Computed values

Al5Ta3 (space group Fmm2) by MACE-MPA-0 (machine-learned potential) => softest optical mode frequency at q = 0 (negative if unstable) 88.57 cm^-1
Nb2VMn3 (space group P4/mmm), +3% biaxial strain in the (110) plane by MACE-MPA-0 (machine-learned potential) => softest optical mode frequency at q = 0 (negative if unstable) 75.72 cm^-1
TiNbMoPt (space group F-43m) by DFT-r2SCAN => softest optical mode frequency at q = 0 (negative if unstable) 148.6 cm^-1
Hg3Na2KSbP (space group R3m) by DFT-r2SCAN => softest optical mode frequency at q = 0 (negative if unstable) -48.63 cm^-1